Calculated properties

compound  symmetry  system  functional  remark  result
Ni1 O9 Se3  Cc  -  HSE06  -  calculated band gap 4.2 eV
C15H18N4  P-1  -  r2SCAN+rVV10  -  energy of formation -0.1 eV/atom
La8 Rh1 Ru3  Cm  Ru-99 Moessbauer spectrometry  r2SCAN  -  mean isomer shift against Ru metal 0.14 mm/s
Br8 Cd1 Rb6  Fm-3m  -  r2SCAN+rVV10  -  mean Bader basin volume (Rb) 29.0 Å³; mean Bader basin volume (Cd) 17.6 Å³; mean Bader basin volume (Br) 44.0 Å³
Sr2Ca2Ga3  C2/m  -  r2SCAN  -  unscreened plasma energy of free electrons 3.48 eV; least unscreened plasma energy over polarisations 2.18 eV; lowest plasmon 10.88 eV; plasmonic quality −ε1/ε2 at 633 nm 0.51; sunlight absorbed by an opaque piece 39 %; daylight through a 10 nm film 37 %
BaGdCuSe2S  Cmcm  -  r2SCAN+rVV10  -  energy above hull 0.0 meV/atom; cohesive energy 5.09 eV/atom; density 6.16 g/cm³
TlTmSnBr6  P312  -  r2SCAN+rVV10  4f levels left out  energy above hull 33 meV/atom; density 4.98 g/cm³; formation energy with spin-orbit coupling -1.389 eV/atom
Ag2 Ca6 Rh1  P-62m  -  r2SCAN  -  nearest neighbours (Ca–Rh) 2.95 Å; nearest neighbours (Ca–Ag) 3.19 Å